crystal & space group & system & method & remark & result \\
\hline
Ti6In2O & P-3m1 & (10-10) surface, 10.2 Å film & DFT (LDA) & - & electronic DOS in a window of about ±0.2 eV centered on the Fermi energy 1.356 states/eV per atom \\
intermetallic MgY₄Ga₃ & P4/mmm & neutral Y_Ga center (site 1 of 3), 32-atom simulation cell, with respect to the elemental phases & DFT (r2SCAN) & - & E_form 2.47 eV \\
intermetallic Hf₄IrAu & P4/mmm & In_Au center, dopant: In, 11.1% & DFT (r2SCAN) & - & a 3.251 angstrom; lattice constant c 11.14 angstrom; avg. dopant–NN distance (12 neighbors) 3.078 angstrom; ΔV/V (per-atom volumes) 0.528 % \\
intermetallic Sc₄Cu₂ZnAl & R3̄m & neutral V_Zn center, periodic cell with 32 atoms & DFT (PBEsol) & - & electronic DOS in a window of about ±0.4 eV centered on the Fermi energy 0.913 states/eV per atom \\
KCuTe (potassium copper telluride) & P6₃/mmc & - & DFT (r2SCAN) & - & calculated lowest direct bandgap 1.070 eV \\
intermetallic MoIr₅ & C2/m & (010) slab, 5.8 Å thin film & HSE12+SOC & - & calculated electronic band gap 0.00 eV \\
Au2In2SnBi & R3m & (11-20) surface, 6.9 Å film & HSEsol & doubtful & electronic DOS in a window of about ±0.2 eV centered on the Fermi energy 0.417 states/eV per atom \\
CoCu₂GeO₅ & C2/m & - & optB88-vdW & - & magnetic moment 0.30 Bohr magnetons per atom \\
Ti₂Hf₃S₄Se₆ & Cm & sheet, 1L nanosheet & r²SCAN+D3(BJ) & - & electron affinity (EA) 5.43 eV \\
Mg2Cd3ZnTe6 & Cm & - & DFT (PBEsol) & - & compression modulus 41 GPa \\
silver gallium telluride & P2₁/c & (100) slab, 7.6 Å thin film & DFT (r2SCAN) & - & electron affinity (EA) 3.62 eV \\
intermetallic Ti₂Ir & I4/mmm & (100) slab, 7.6 Å thin film & DFT (LDA) & - & work function Φ 3.34 eV \\
cadmium oxide & - & (101) film, approximately 10 Å thick, with Zn on the outermost Cd sites & HLE17 & - & electron affinity (EA) 5.26 eV \\
trizinc diantimonide & P1̄ & (100) slab, 12.7 Å thin film & WC & - & ionization potential 4.34 eV \\
ordered Ru₅Si₀.₅Ge₀.₅ & C2/m & - & DFT (r2SCAN) & - & mass per unit volume 11.27 g cm⁻³; mean nearest-neighbour (NN) spacing 2.604 angstrom; a 7.529 angstrom; unit-cell parameter b 7.536 angstrom; lattice constant c 6.062 angstrom; conventional-cell β 107.8 ° \\
intermetallic Sc₄RhAu₂Ag & R3̄m & (112̄0) slab, 11.8 Å thin film & HSE03 & doubtful: it includes the strain energy of another functional's geometry & surface energy σ 1.19 J m⁻² \\
intermetallic Ca₄Zn₂Al & R3̄m & - & rMS-RPBEl & - & calculated electronic band gap 0.00 eV \\
LaH₂I & P3̄m1 & - & rVV10 & - & reciprocal of the direction-averaged inverse hole effective mass 2.729 m0 \\
Sr₂CoTcO₆ (strontium cobalt technetium oxide) & I4/m & (100) slab, 8.2 Å thin film & HISS & not the ground state; doubtful: this k-mesh is coarse for a metal & electron affinity (EA) 4.07 eV \\
CdAg₂GeS₂Se₂ & Fmm2 & - & DFT (PBEsol) & - & V/N 23.9 Å^3/atom \\
Ga₂In₃PSb₄ & Imm2 & (100) slab, 8.8 Å thin film & WC & - & ionization potential 4.46 eV \\
Ag2GaAlO4 & I-4 & - & DFT (r2SCAN) & - & V/N 13.1 Å^3/atom \\
Sc₃InGaN₅ (scandium indium gallium nitride) & Imm2 & - & MS0 & doubtful & reciprocal of the direction-averaged inverse hole effective mass 0.520 m0 \\
In3GaAs3Sb & Pmm2 & neutral As-on-Sb antisite, 32-atom cell, from the pure elements & BLYP & doubtful: it includes the strain energy of another functional's geometry & E_form -0.73 eV \\
intermetallic Ru₂CuAl₃ & P4/nmm & (100) slab, 10.6 Å thin film & DFT (LDA) & - & work function Φ 4.89 eV \\
CuHg₂InSe₄ (copper mercury indium selenide) & Cm & (010) slab, 6.3 Å thin film & DFT (PBEsol) & - & calculated electronic band gap 0.63 eV \\
intermetallic Y₃PtGa₃Sn₂ & P6̄2m & (101̄0) slab, 12.5 Å thin film & DFT (PBEsol) & doubtful & electronic DOS in a window of about ±0.2 eV centered on the Fermi energy 0.382 states/eV per atom \\
Pd₃In₂As (palladium indium arsenide) & Cmc2₁ & (010) slab, 10.2 Å thin film & hybrid DFT (HSE06) & - & calculated electronic band gap 0.00 eV \\
ZrIBr2 & Amm2 & Te substituting for I, 1 in 8 & MS1 & doubtful: it includes the strain energy of another functional's geometry & substitutional energy 0.38 eV \\
La2PtCu3Al4 & P-4m2 & Cd substituting for Al (site 2 of 3), 1 in 16 & hybrid DFT (HSE06) & doubtful: it includes the strain energy of another functional's geometry & substitutional energy 0.67 eV \\
Mn₂Sc₂CSi₂ & I4/mmm & (100) slab, 5.7 Å thin film & hybrid DFT (HSE06) & doubtful: it includes the strain energy of another functional's geometry & surface energy σ 1.84 J m⁻² \\
Sb2S3 & P21/c & sheet, 4 layers & r²SCAN+rVV10+SOC & - & ionization potential 5.90 eV \\